Simulation summary

Within PBEsol, the N(O) defect in beta-gallium oxide [C2/m] (three-coordinate oxygen site adjoining two Ga-centered tetrahedra, defect charge +1, nitrogen displaced from the site on relaxation) is found to have a shortest N–O distance among the neighbors of N and of its initial site of 1.53 Å, a stretching constant k(N–O) for the nearest O among atoms neighboring N or its starting site of 10.0 eV/Å², an interatomic distance from N to each of its 2 nearest Ga among the neighbours of N and of its original site of 1.96 Å, a N–Ga bond-stretching force constant k (2 closest Ga among the neighbours of N and of its original site) of 8.2 eV/Å², a nitrogen–gallium separation (3rd closest Ga atom neighbouring N or its initial position) of 2.04 Å and a N–Ga stretching force constant for the 3rd nearest Ga among the neighbors of N and of its initial site of 5.3 eV/Å².
The N(O) defect in c-indium oxide (+3 charge state with 2 unpaired electrons, N displaced from the lattice site on relaxation) was studied in HSE06, where its shortest N–O distance among the neighbors of N and of its initial site equals 1.26 Å, its shortest N–In distance among the neighbors of N and of its initial site equals 2.31 Å, its 2nd shortest N–In distance, counting neighbors of N and of its unrelaxed position equals 2.58 Å, its nitrogen–indium separation (3rd closest In atom neighbouring N or its initial position) equals 2.63 Å and its d(N–In) for the 4th closest In atom among the neighbours of N and of its initial site equals 3.26 Å.